Calculated properties

When silver at the coincidence-lattice interface of copper (111) with the tantalum-terminated (0001) face of WC-type TaN (one solute atom per 0.66 nm², matched at 4:3 surface cells, rotated by 30°, TaN strained by -0.6% and -0.6%) is calculated with RPBE (remark: the same calculation in r2SCAN missed its lab check; an idealized interface, with no sites tried inside the TaN; the conductor would break within itself first), the solute-induced change in the work of separation per solute atom in the Rice-Wang model, solute on the TaN side after fracture (negative = embrittling) is -1.02 eV.